Task: estimate the DFT-r2SCAN result for Cd substituting for Mn in KMnF3 (Pnma) (1 in 8) (remark: not the ground state).
Answer: total magnetic moment per cell 35 μB and highest spin moment of any atom 4.430 μB

Task: estimate the rVV10 result for a C-on-N substitution (site 1 of 9) in BiN₉ (P-1) (site fraction 1/36).
Answer: total magnetic moment per cell 1 μB and highest spin moment of any atom 0.220 μB

Task: estimate the DFT-PBEsol result for the neutral B vacancy in Li₂BF₅ (I4₁/amd) (32-atom simulation cell) (remark: doubtful: the cell, or its vacuum, may be too small for this result).
Answer: total magnetic moment per cell 1.001 μB and highest spin moment of any atom 0.215 μB

Task: estimate the TASK result for the neutral H vacancy (6-fold site) in Fr₂MgH₄ (I4/mmm) (35-atom simulation cell).
Answer: total magnetic moment per cell 0.999 μB and highest spin moment of any atom 0.024 μB

Task: estimate the r²SCAN-L result for a neutral native S interstitial in HgIn₂S₄ (mercury thioindate) (I4₁/amd) (28-atom simulation cell) (remark: doubtful).
Answer: total magnetic moment per cell 0.101 μB and highest spin moment of any atom 0.032 μB

Task: estimate the AM05 result for a Li-on-Si substitution in thortveitite-type lutetium disilicate (site fraction 1/6).
Answer: total magnetic moment per cell 3 μB and highest spin moment of any atom 0.648 μB

Task: estimate the rVV10 result for Cl substituting for S (site 1 of 2) in CrS2 (R3m) (1 in 32).
Answer: total magnetic moment per cell 1 μB and highest spin moment of any atom 0.656 μB

Task: estimate the r²SCAN+rVV10 result for Be substituting for Sn in Cu2ZnSnS4 (I-42m) (1 in 4) (remark: doubtful: the moment doesn't fit the electron count, so bands are partly filled on this k-mesh).
Answer: total magnetic moment per cell 0.701 μB and highest spin moment of any atom 0.049 μB

Task: estimate the DFT-PBEsol result for a neutral Ge-on-Co antisite in Fe6CoGe (R-3m) (32-atom cell) (remark: doubtful).
Answer: total magnetic moment per cell 55.22 μB

Q: What does DD-RSH-CAM give for a Ge-on-P substitution in biphosphammite (H₆PNO₄) (site fraction 1/4)?
A: The total magnetic moment per cell is 1 μB.

Q: What does DFT-r2SCAN give for a neutral Fr vacancy in Fr2SiCl6 (Fm-3m) (36-atom cell)?
A: The total magnetic moment per cell is 1 μB and the highest spin moment of any atom is 0.040 μB.

Q: What does AM05 give for Sb substituting for Si in Al2SiO5 (Pnnm) (1 in 4)?
A: The total magnetic moment per cell is 1 μB.